Formula  Space group  Case  Functional  Remark  Defect formation energy [eV]
monoclinic TaPd<sub>7</sub>  C2/m  neutral vacancy on the Pd sublattice (next to 12 Pd), supercell of 32 atoms, under palladium-rich conditions  MACE-MPA-0 (machine-learned potential)  -  1.26
kotulskite (PdTe)  P63/mmc  neutral Te-on-Pd antisite, 32-atom cell, Te-rich  DFT-r2SCAN  -  1.54
tetragonal Nb<sub>2</sub>Rh<sub>9</sub>Zn  P4/mmm  neutral antisite Nb on the Zn sublattice, 48 atoms per supercell, pure elements as reference  DFT-HSE06  doubtful: it includes the strain energy of another functional's geometry  -2.02
monoclinic ordered In<sub>0.75</sub>Al<sub>0.25</sub>P<sub>0.75</sub>Sb<sub>0.25</sub>  Cm  neutral H interstitial defect, 32 atoms per supercell, pure elements as reference  DFT-r2SCAN  doubtful  1.47
tetragonal Ba<sub>2</sub>Mg<sub>4</sub>Sn<sub>3</sub>Sb  P-4m2  neutral Ba self-interstitial, 30 atoms per supercell, pure elements as reference  DFT-r2SCAN  -  2.97
MgLaRu  P31m  neutral La vacancy, 27-atom cell, from the pure elements  DFT-PBEsol  -  3.69
hexagonal Ag<sub>2</sub>Sn  P-62m  neutral vacancy on the Ag sublattice (13-fold site), supercell of 27 atoms, under tin-rich conditions  DFT (LDA)  doubtful: it includes the strain energy of another functional's geometry  0.28
triclinic Ge<sub>6</sub>SSe<sub>2</sub>Te<sub>3</sub>  P1  neutral vacancy on the Te sublattice (site 1 of 3), 24 atoms per supercell, pure elements as reference  SCAN+rVV10  doubtful: it includes the strain energy of another functional's geometry  2.33
trigonal ordered Ga<sub>0.75</sub>Al<sub>0.25</sub>P<sub>0.5</sub>Sb<sub>0.5</sub>  P3m1  neutral vacancy on the Sb sublattice (next to 3 Al and 1 Ga), 32 atoms per supercell, pure elements as reference  r2SCAN+rVV10+SOC  doubtful: it includes the strain energy of another functional's geometry  2.98
Ni6Zn2Ge  P-62m  neutral O interstitial, 27-atom cell, from the pure elements  SOGGA  doubtful: it includes the strain energy of another functional's geometry  0.33
Sc6InGa5  Immm  neutral Sc vacancy (next to 6 Ga, 2 In and 6 Sc), 24-atom cell, from the pure elements  DFT-HSE06  doubtful: it includes the strain energy of another functional's geometry  0.81
tetragonal CaPdIn<sub>5</sub>  P4/mmm  neutral antisite In on the Ca sublattice, 28 atoms per supercell, pure elements as reference  DFT-r2SCAN  -  2.53
monoclinic TiSi<sub>7</sub>C<sub>8</sub>  Cm  neutral antisite C on the Si sublattice (site 5 of 7), 64 atoms per supercell, pure elements as reference  DFT-r2SCAN  doubtful: the cell isn't fully relaxed  4.06
monoclinic Hf<sub>8</sub>C<sub>4</sub>N<sub>3</sub>  C2/m  neutral antisite N on the C sublattice (site 2 of 3), 30 atoms per supercell, pure elements as reference  r2SCAN+D3(BJ)  -  -1.70
orthorhombic Co<sub>4</sub>Al<sub>3</sub>Ge  Pmmm  neutral vacancy on the Co sublattice (next to 6 Al, 6 Co and 2 Ge), 32 atoms per supercell, pure elements as reference  DFT-PBEsol  -  0.66
rhombohedral V<sub>2</sub>AlN  R-3m  neutral N self-interstitial, 28 atoms per supercell, pure elements as reference  DFT-r2SCAN  -  -1.23
monoclinic InB<sub>5</sub>P<sub>3</sub>As<sub>3</sub>  Cm  neutral antisite In on the As sublattice (next to 2 B), 36 atoms per supercell, pure elements as reference  DFT-HSE06  doubtful: it includes the strain energy of another functional's geometry  0.90
rhombohedral InGa<sub>6</sub>Sb<sub>7</sub>  R3m  neutral Cu interstitial defect, 42 atoms per supercell, pure elements as reference  r2SCAN+SOC  doubtful  1.56
triclinic SrBiVO<sub>5</sub>  P-1  neutral vacancy on the O sublattice (site 4 of 5), 32 atoms per supercell, pure elements as reference  DFT-PBEsol  -  4.58
cubic Cd<sub>6</sub>SnO<sub>8</sub>  Fm-3m  neutral vacancy on the O sublattice (6-fold site), 30 atoms per supercell, pure elements as reference  DFT-HSE06  doubtful: it includes the strain energy of another functional's geometry  3.16
monoclinic InGa<sub>4</sub>AlSb<sub>6</sub>  P2  neutral In self-interstitial, 24 atoms per supercell, pure elements as reference  AM05  doubtful: it includes the strain energy of another functional's geometry  1.89
Ti2AlSn  P4/mmm  neutral C interstitial, 32-atom cell, from the pure elements  DFT (LDA)  doubtful: it includes the strain energy of another functional's geometry  -0.81
tetragonal TlCuSe  P4/nmm  neutral antisite Se on the Tl sublattice, 24 atoms per supercell, pure elements as reference  MACE-MPA-0 (machine-learned potential)  doubtful: it includes the strain energy of another functional's geometry  0.51
rhombohedral Ga<sub>2</sub>O<sub>3</sub>  R3m  neutral vacancy on the O sublattice (site 2 of 3), supercell of 35 atoms, under gallium-rich conditions  DFT-HSE06  doubtful: it includes the strain energy of another functional's geometry  0.65